bare Ru(0001) surface, reaction Mo(NtBu)2(NMe2)2 → C12H29MoN4* + H* (by C-H scission; Mo(NtBu)2(NMe2)2 = bis(tert-butylimido)bis(dimethylamido)molybdenum), at a gas pressure of 10 Pa, in a 1.57 nm² simulation cell
functional: transition-state theory on optB88-vdW//r²SCAN+rVV10
remark: r2SCAN+rVV10 missed its lab check on sticking probabilities; with estimated vibrations
log10 of the net turnover frequency in s⁻¹ at 150 °C, neglecting competing reactions: 4.2
log10 of the net turnover frequency in s⁻¹ at 250 °C, neglecting competing reactions: 4.1
log10 of the net turnover frequency in s⁻¹ at 350 °C, neglecting competing reactions: 4.1
log10 of the net turnover frequency in s⁻¹ at 450 °C, neglecting competing reactions: 4.0

CH₃CCHC(CH₃)O adsorbed on the Al/Ni-terminated NiAl(110) surface
functional: rev-vdW-DF2
q_ads (Bader): -1.99 e
adsorption-induced work function change at a coverage of one adsorbate per 0.94 nm²: -0.57 eV
highest unscaled harmonic adsorbate frequency ω_max: 3006 cm-1

tetragonal HfSiO₄ (space group I4₁/amd), Mo_Hf
functional: r2SCAN
remark: the spin is unsure
μ_Mo in the PAW sphere at defect charge state q = 0: 1.74 μ_B
μ_Mo in the PAW sphere at defect charge state q = -1: 2.59 μ_B
μ_Mo in the PAW sphere at defect charge state q = -4: 1.72 μ_B

a-SiO₂ with a surface OH coverage of 4.1 per nm², reaction O-H* + MoO2Cl2 → O-MoO2Cl* + HCl at a full inhibitor layer of 2,2,6,6-tetramethyl-3,5-heptanedione (enol) (bound by Hthd + OH* → C11H19O2* + H2O; 1.4 per nm²), less one molecule per cell,, at a gas pressure of 10 Pa, in a 1.45 nm² simulation cell
functional: transition-state theory on HSE06-D3(BJ)//r²SCAN+rVV10
remark: not checked against measurements; one patch of a glass that a learned potential made; the slab has a lower form; with estimated vibrations
log10 of the net turnover frequency in s⁻¹ at 250 °C, neglecting competing reactions: 3.2
log10 of the net turnover frequency in s⁻¹ at 400 °C, neglecting competing reactions: 2.3
log10 of the net turnover frequency in s⁻¹ at 550 °C, neglecting competing reactions: 1.8

gas-phase ion-pair formation e⁻ + ZrCp(OH)3 → Zr(OH)3⁺ + Cp⁻ + e⁻
functional: ωB97M-V//ωB97X-D3(BJ)
remark: not checked against measurements
thermodynamic threshold energy at 0 K: 8.49 eV

clean (0001)-oriented α-Al₂O₃ surface, surface O atom (bonded to 5 Al; 2.1 Å below the adsorbate-free surface's top heavy atom) beside reacted trisilylamine (split into H8NSi3 (on Al and O) and H (on Al)), areal coverage of 0.73 per square nanometer
functional: r²SCAN on r²SCAN+rVV10 geometries
remark: other products may be lower
Bader charge on O in the ground state: -1.70 e
O Bader charge (core-hole state, incl. hole charge): -0.99 e

β-Si3N4(0001) with 6.0 NH2 and 6.0 NH per nm², etch step (*N)2(*NH)SiF + PF5(g) → (*N)2SiF2···*NH(PF4) (PF5 adding across the Si-N back bond (to *NH)), 1.50 nm² cell
functional: RPBE//r²SCAN+rVV10
remark: r2SCAN+rVV10 missed its lab check on barriers; a higher saddle may lie on the way; other bonds change too; the saddle covers only a later part of the step
activation energy E_a with respect to the adsorbed reactant state: 4.38 eV
barrier height relative to the separated reactants: 4.63 eV
ΔE‡_overall (maximum of E_j − E_i with state j after state i): 4.63 eV

cubic Nb (space group Im3̄m), free-standing 0.65 nm diameter [100] nanowire, 6 atoms per unit cell, T = 300 K, transport along the wire axis
functional: PBEsol on rescaled r²SCAN geometries
remark: not checked against measurements; functionals differ widely on its moments; its moments gain little, and may vanish with more k-points
G_ball: 6.10 G₀
ballistic electrical conductance divided by cross-section area: 1.46 ×10¹⁵ S/m²
bulk-normalized ballistic conductance per area: 0.740
conductivity relative to bulk at the same constant relaxation time: 0.871

tetragonal P42/nmc ZrO₂ with Ce substituting 12.5% of the cations, stress-free, Zr₂₈Ce₄O₆₄ SQS supercell, one configuration
functional: HSE06 on r²SCAN+rVV10 geometries
remark: not checked against measurements
HOMO energy relative to the polar Pca2_1 phase, anion-aligned: -0.17 eV
conduction-band-minimum shift from the polar Pca21 phase's value, anion-aligned: 0.09 eV

the gas-phase reaction RuO4 + SiH3OH → RuO3(OSiH3)(OH), second reactant: a molecular model of a lone silanol, in its smallest model; surface modeled: silica
functional: r²SCAN-D4//ωB97X-D3(BJ)
remark: not checked against measurements
298 K activation enthalpy for the singlet channel measured from the separated-reactant asymptote: 95.5 kJ/mol

a-InGaZnO₄ obtained at a quenching rate of 270 K ps⁻¹, O atom (bonded to 1 In, 1 Ga and 1 Zn; 2.61 Å from the defect) at interstitial H (charge -1; as H on metal; nearest metals Ga at 1.7 Å, Zn at 1.8 Å, Zn at 2.6 Å, In at 3.0 Å and Ga at 3.1 Å)
functional: r2SCAN
remark: not checked against measurements; a learned potential made the glass; usually not the lowest form at this charge; without the cell's charged background, about 0.2 eV higher per unit of positive charge; with the core hole its sign may differ
O 1s binding energy shift without final-state effects, relative to the O average in the defect-free film: -0.40 eV
initial-state O 1s core-level binding energy shift relative to the same atom in the defect-free structure: -0.14 eV

N atom adsorbed on the W(110) surface
functional: rev-vdW-DF2
remark: this method missed its lab check
reaction energy of formation from gaseous NH₃ and gaseous H₂: -1.09 eV